Ti3NbN2 [Cmcm], neutral N vacancy | r²SCAN | total magnetic moment difference (cell with one vacancy minus perfect cell): 0.00 μB